DFT results

compound & space group & functional & result \\
\hline
Rb$_{2}$Ce$_{2}$CdSe$_{6}$ & C2/m & r2SCAN+SOC & VB spin splitting 0.00 meV; VB spin-splitting coefficient α 0.00 eV Å; spin-splitting energy ΔE (CB) 0.00 meV; spin-splitting strength α in the conduction band 0.00 eV Å \\
BaCu2GeSe4 & P3121 & r2SCAN+SOC & VB spin splitting 16 meV; VB spin-splitting coefficient α 0.25 eV Å; spin-splitting energy ΔE (CB) 0.00 meV; spin-splitting strength α in the conduction band 0.09 eV Å \\
RhGeTe & P2$_{1}$/c & r2SCAN+SOC & VB spin splitting 0.00 meV; VB spin-splitting coefficient α 0.00 eV Å; spin-splitting energy ΔE (CB) 0.00 meV; spin-splitting strength α in the conduction band 0.00 eV Å \\
ordered GeTe$_{0.25}$Se$_{0.75}$ & Pmn2$_{1}$ & r2SCAN+SOC & VB spin splitting 72 meV; spin-splitting energy ΔE (CB) 0.00 meV \\
CsK$_{2}$Ca$_{2}$Cl$_{7}$ & I4/mmm & r2SCAN+SOC & VB spin splitting 0.00 meV; VB spin-splitting coefficient α 0.00 eV Å; spin-splitting energy ΔE (CB) 0.00 meV; spin-splitting strength α in the conduction band 0.00 eV Å \\
Fr$_{2}$NaSbBr$_{6}$ & Fm$\bar{3}$m & r2SCAN+SOC & VB spin splitting 0.00 meV; VB spin-splitting coefficient α 0.00 eV Å; spin-splitting energy ΔE (CB) 0.00 meV; spin-splitting strength α in the conduction band 0.00 eV Å \\
C10H13NaO9 & P-1 & r2SCAN+SOC & VB spin splitting 0.00 meV; VB spin-splitting coefficient α 0.00 eV Å; spin-splitting energy ΔE (CB) 0.00 meV; spin-splitting strength α in the conduction band 0.00 eV Å \\
RbLiCN$_{2}$ & P2/c & r2SCAN+SOC & VB spin splitting 0.00 meV; VB spin-splitting coefficient α 0.00 eV Å; spin-splitting energy ΔE (CB) 0.00 meV; spin-splitting strength α in the conduction band 0.00 eV Å \\
Rb2PbCdBr6 & Fm-3m & r2SCAN+SOC & VB spin splitting 0.00 meV; VB spin-splitting coefficient α 0.00 eV Å; spin-splitting energy ΔE (CB) 0.00 meV; spin-splitting strength α in the conduction band 0.00 eV Å \\
Rb$_{3}$AuH$_{6}$ & I4/mmm & r2SCAN+SOC & VB spin splitting 0.00 meV; VB spin-splitting coefficient α 0.00 eV Å; spin-splitting energy ΔE (CB) 0.00 meV; spin-splitting strength α in the conduction band 0.00 eV Å \\
Cs$_{3}$Pb$_{2}$Br$_{4}$Cl$_{3}$ & Imm2 & r2SCAN+SOC & VB spin splitting 0.00 meV; VB spin-splitting coefficient α 0.10 eV Å; spin-splitting energy ΔE (CB) 8 meV; spin-splitting strength α in the conduction band 0.34 eV Å \\
Ca$_{3}$Rh(CN)$_{3}$ & P6$_{3}$/m & r2SCAN+SOC & VB spin splitting 0.00 meV; VB spin-splitting coefficient α 0.00 eV Å; spin-splitting energy ΔE (CB) 0.00 meV; spin-splitting strength α in the conduction band 0.00 eV Å \\
Rb$_{2}$K$_{3}$TcO$_{6}$ & C2/m & r2SCAN+SOC & VB spin splitting 0.00 meV; VB spin-splitting coefficient α 0.00 eV Å; spin-splitting energy ΔE (CB) 0.00 meV; spin-splitting strength α in the conduction band 0.00 eV Å \\
K2TlAsF6 & P1 & r2SCAN+SOC & VB spin splitting 0.00 meV; VB spin-splitting coefficient α 0.10 eV Å; spin-splitting energy ΔE (CB) 59 meV; spin-splitting strength α in the conduction band 0.48 eV Å \\
AgCSO3F3 & R-3 & r2SCAN+SOC & VB spin splitting 0.00 meV; VB spin-splitting coefficient α 0.00 eV Å; spin-splitting energy ΔE (CB) 0.00 meV; spin-splitting strength α in the conduction band 0.00 eV Å \\
Na$_{4}$AgBr$_{5}$ & Immm & r2SCAN+SOC & VB spin splitting 0.00 meV; VB spin-splitting coefficient α 0.00 eV Å; spin-splitting energy ΔE (CB) 0.00 meV; spin-splitting strength α in the conduction band 0.00 eV Å \\